Simulation summary

Task: estimate the r²SCAN result for an In atom (with a share of the trapped electrons; neighbours O at 2.20, 2.21, 2.31, 2.34 and 2.39 Å; nearest metal Zn at 2.95 Å; 2.98 Å from the defect) at interstitial H (charge -1; as a hydroxyl; nearest metals Zn at 2.4 Å, Zn at 2.4 Å, Zn at 2.5 Å, Ga at 2.8 Å and In at 3.0 Å) in amorphous 1:1:2 indium-gallium-zinc oxide (remark: such values missed their lab check, which had only other elements; a learned potential made the glass; it may ionize in a larger cell; metals trap two of the electrons, and in HSE06 such forms are almost never as stable as charge +1; the sign means little, as η is near 1).
Answer: quadrupole coupling C_Q of ¹¹⁵In -124 MHz and field-gradient asymmetry η 0.95

Q: What does HSE give for hydrogen interstitial close to the amorphous Al2O3/amorphous InGaZn4O7 interface (site in a-InGaZn4O7 at 3.9 Å from interface no. 2, bound to 1 O in the +1 state and to 1 In plus 1 Zn in the -1 state) (remark: one site in one model; a metastable level; its depth differs with its charge; this method missed its lab check)?
A: The transition level above valence band of amorphous InGaZn4O7 (0/-1) is 1.21 eV, the transition level below conduction band of amorphous InGaZn4O7 (0/-1) is 1.26 eV, the transition level above valence band of amorphous Al2O3 (0/-1) is 1.43 eV and the transition level below conduction band of amorphous Al2O3 (0/-1) is 4.01 eV.

Task: estimate the RPBE//rev-vdW-DF2 result for the dissociation of adsorbed CHCHO into adsorbed CHCO and H on W(110) (remark: not checked against measurements).
Answer: reaction energy (each species adsorbed separately) -0.69 eV

Q: What does r²SCAN give for W-doped InGaZnO4 (R3m, 11.1% of Zn sites substituted, 1.4×10²¹ cm⁻³) (non-SOC calculation, crystal with distinct Ga and Zn layers, ordered array of charge-neutral dopants, local symmetry Cs, undoped lattice constants from r2SCAN) (remark: the same calculation in HSE06 missed its lab check)?
A: The Fermi level above the valence band edge is 3.704 eV, the rise of the absorption edge is 1.959 eV, the optical effective mass of the electrons is 0.637 m_e and the unscreened plasma energy is 2.43 eV.

Task: estimate the RPBE on r2SCAN geometries result for slip by 1/2[1-10] on the (110) plane in platinum (#225) (remark: not checked against measurements).
Answer: unstable stacking fault energy (relaxed only along the normal) 537 mJ/m²

Q: What does HSE06-D3(BJ)//r2SCAN+rVV10 give for the reaction NH3(g) + CH3* → NH2* + CH4(g) (exchange with a surface group; the molecule's H atom bonds to the surface group's C atom, and the rest of the molecule stays on the surface) at a surface Ga atom on otherwise hydrogen-passivated GaN(0001) with an in-plane strain of +1.5% (0.75 ML H coverage, H on an adjacent Ga, 1.08 nm² surface cell) (remark: not checked against measurements)?
A: The activation barrier (from the adsorbed state) is 1.57 eV, the transition-state energy (relative to the separated reactants) is -0.36 eV and the reverse barrier (from the adsorbed products) is 0.27 eV.

Task: estimate the r²SCAN result for an O vacancy with added NH near the a-HfO2/a-In2O3 interface (2.0 Å deep in a-HfO2, measured from interface 1) (remark: one site in one model; the passivant doesn't stay bonded at the defect; this method missed its lab check).
Answer: O-H bond length (charge state +4) 0.970 Å, harmonic O-H stretch wavenumber (charge state +4) 3665 cm-1, anharmonic O-H stretch wavenumber (charge state +4) 3474 cm-1, harmonic O-D stretch wavenumber (charge state +4) 2668 cm-1 and anharmonic O-D stretch wavenumber (charge state +4) 2566 cm-1

Task: estimate the rev-vdW-DF2 result for dissociation of adsorbed CHNH2 into adsorbed CHNH and an adsorbed H atom on Si-terminated IrSi(011) (axes b < a < c) (remark: this method missed its lab check).
Answer: activation barrier from the adsorbed reactant 0.81 eV

Q: What does HSE give for Li_i in cubic lanthanum oxide (remark: r2SCAN misplaces the host's 4f levels; a lower state may be missing; a less sure level; may be too shallow; the host's gap may be too narrow; this method missed its lab check)?
A: The transition level above valence band (+1/0) is 4.42 eV and the transition level below conduction band (+1/0) is 0.52 eV.

Task: estimate the transition-state theory on rev-vdW-DF2//r2SCAN+rVV10 result for the reaction GeH3SiH3(g) → GeH2SiH3* + H* (dissociative adsorption) at the two atoms of one dimer (bare Si and bare Si) on clean Si(001)-2×1 (2.36 nm² cell) (remark: r2SCAN+rVV10 missed its lab check on barriers).
Answer: log10 of the rate of crossing the barrier in s⁻¹ (from the gas at 1 Torr, per free site, 400 °C) 3.9, log10 of the rate of crossing the barrier in s⁻¹ (from the gas at 1 Torr, per free site, 600 °C) 3.4, log10 of the rate of crossing the barrier in s⁻¹ (from the gas at 1 Torr, per free site, 800 °C) 3.1, log10 of the rate of crossing the barrier in s⁻¹ (from the gas at 1 Torr, per free site, 1000 °C) 2.9, log10 of the rate constant of crossing the barrier in s⁻¹ (from the adsorbed state, 400 °C) 10.2 and log10 of the rate constant of crossing the barrier in s⁻¹ (from the adsorbed state, 600 °C) 10.7

Task: estimate the HSE06 on r2SCAN geometries result for an In atom (bonded to 5 O; 2.63 Å from the defect) at an O vacancy (charge +2; the missing O was bonded to 2 In and 1 Zn; nearest metals In at 2.6 Å, In at 2.6 Å, Zn at 2.9 Å, Ga at 3.1 Å and In at 3.5 Å) in amorphous 3:1:1 indium-gallium-zinc oxide (remark: such values missed their lab check, which had only other elements; a learned potential made the glass; includes a lasting rearrangement of the glass).
Answer: quadrupole coupling C_Q of ¹¹⁵In 434 MHz

Task: estimate the r2SCAN-D4//PBE0-D3(BJ) result for the gas-phase reaction ZnCl(OH) → Zn(OH) + Cl.
Answer: bond dissociation enthalpy at 298 K 434.2 kJ/mol

Task: estimate the PW6B95-D3(BJ)//ωB97X-D3(BJ) result for the gas-phase addition pathway from WOCl4 + SiH4 to WH(SiH3O)Cl4 (remark: not checked against measurements).
Answer: activation enthalpy at 298 K (from separated reactants, singlet path) 90.8 kJ/mol

Q: What does HSE give for a H_i-Al_Hf pair in hafnium oxide (#29) (lowest-energy structure taken separately for each charge) (remark: not checked against measurements)?
A: The change in formation energy at a hydrostatic volume change of -1.5% (charge -2, Fermi level at the valence band top) is 23 meV, the change in formation energy at a hydrostatic volume change of +1.5% (charge -2, Fermi level at the valence band top) is -43 meV, the change in formation energy at -2% biaxial strain in the (001) plane (charge -2, Fermi level at the valence band top) is -229 meV, the change in formation energy at +2% biaxial strain in the (001) plane (charge -2, Fermi level at the valence band top) is -69 meV, the change in formation energy at -1% strain under uniaxial stress along [100] (charge -2, Fermi level at the valence band top) is -20 meV and the change in formation energy at +1% strain under uniaxial stress along [100] (charge -2, Fermi level at the valence band top) is -13 meV.

Task: estimate the r2SCAN-D4//ωB97X-D3(BJ) result for gaseous ZrF (name: zirconium monofluoride) (remark: a ground state's spin is unsure).
Answer: electronic energy of the quartet relative to the doublet -0.10 eV

Q: What does r2SCAN+rVV10 give for a C atom (bonded to O and Ru, and to 3 Ru of the surface; one of 3 alike) of intact adsorbed tricarbonyl(1,3-cyclohexadiene)ruthenium on (2×2)-O/Ru(0001) (0.25 ML, hcp hollow) (adsorbed at an areal density of 0.99/nm²)?
A: The bond length C-O is 1.24 Å, the bond length C-Ru is 2.00 Å, the shortest bond length C-Ru (to the surface) is 2.17 Å, the longest bond length C-Ru (to the surface) is 2.22 Å and the height above the adsorbate-free surface's top heavy atom is 0.5 Å.

Q: What does r2SCAN+rVV10 give for the reaction aniline → NHPh* + H* (by N-H scission) on bare rhodium(111) (supercell area of 0.99 nm²) (remark: this method missed its lab check on barriers; r2SCAN+rVV10's magnetism here may be an artefact)?
A: The activation barrier (from the adsorbed state) is 1.07 eV and the transition-state energy (relative to the separated reactants) is -2.18 eV.

Task: estimate the HISS result for amorphous indium gallium oxide (1:2 In:Ga) with one O replaced by Cl (site: O, original coordination: 2 Ga (1.94, 1.97 Å) + 1 In (2.19 Å), Fermi level: CBM, reference states: ½Cl2 and ½O2) (remark: a learned potential made the glass; not checked against measurements; one site in one model).
Answer: formation energy (charge +1) 1.74 eV

Task: estimate the r2SCAN with semicore states result for an In atom (bonded to 5 O at 2.08 to 2.22 Å) in amorphous 2:1:2 indium-gallium-zinc oxide (pristine structure from quench run 1) (remark: such values missed their lab check, which had only other elements; a learned potential made the glass).
Answer: quadrupole coupling C_Q of ¹¹⁵In 390 MHz

Task: estimate the transition-state theory on r2SCAN+rVV10 (no better than guessing on published processes) result for the initial uptake of tricarbonyl(trimethylenemethane)ruthenium after the inhibitor butyl(dimethylamino)dimethylsilane (100 Pa; a layer with a one-molecule gap in each cell wherever it stays) on bare TiN(100) versus amorphous SiO2 with 4.1 OH per nm² (precursor at 10 Pa) (remark: this method missed its lab check on sticking probabilities; first steps on ideal surfaces, not a film's selectivity; one patch of a glass that a learned potential made; the limits are for a further step that takes 1 s or no time; the reference surface relaxed to a lower form; the slab has a lower form; this approach missed its lab check on selectivity; uptake on SiO2 is rough).
Answer: lower limit of log10 of the uptake rate on TiN(100) over that on SiO2 (250 °C) 8.4, lower limit of log10 of the uptake rate on TiN(100) over that on SiO2 (350 °C) 5.1, upper limit of log10 of the uptake rate on TiN(100) over that on SiO2 (250 °C) 13.4 and upper limit of log10 of the uptake rate on TiN(100) over that on SiO2 (350 °C) 14.0

Q: What does rev-vdW-DF2 give for the dissociation of adsorbed Ir(CH2CHCH2)2 into adsorbed Ir(CH2CHCH2)(CH2CCH2) and H on Ir(111) (remark: the barrier may be far too high, as the path may not begin at the reactant's lowest pose)?
A: The C-H distance in the transition state (breaking bond) is 1.50 Å, the magnitude of the transition state's imaginary frequency (rigid slab) is 684 cm-1, the net Bader charge on the adsorbate in the transition state is 0.04 e and the zero-point correction to the forward barrier is -0.13 eV.

Task: estimate the ωB97M-V//ωB97X-D3(BJ) result for the gas-phase reaction AsOBr3⁻ → AsBr3⁻ + O (remark: not checked against measurements).
Answer: dissociation energy at 0 K 4.05 eV

Q: What does ωB97M-V/SMD//B3LYP-D4 give for the reaction in water in which HO2⁻ oxidizes the Si–Ge bond of Si(OSiH3)(GeH3)2-GeH3 (a molecular model of SiGe underneath its native oxide) (3 additional explicit water molecules, 1 M etchant, stepwise oxidation) (remark: this method missed its lab check; rough, as its top isn't a saddle; ωB97M-V's barriers for Ge and SiGe are far above those from measured etch rates)?
A: The gas-phase electronic part of the Gibbs energy barrier at 25 °C is -26.5 kJ/mol, the continuum solvation part of the Gibbs energy barrier at 25 °C is -6.5 kJ/mol, the zero-point part of the Gibbs energy barrier at 25 °C is 6.6 kJ/mol, the thermal enthalpy part of the Gibbs energy barrier at 25 °C is 3.6 kJ/mol and the entropic (-TΔS) part of the Gibbs energy barrier at 25 °C is 47.3 kJ/mol.

Q: What does r2SCAN+rVV10 give for AlMe2(OiPr) adsorbed on Mo(110), with half a layer of O in threefold hollows (2×1) (adsorbed without dissociation, 0.89/nm²) (remark: not checked against measurements; counts from the monomer, though the vapour can be largely dimers; at best metastable, as a reacted form is lower in r2SCAN+rVV10)?
A: The adsorption energy (negative if bound) is -2.54 eV.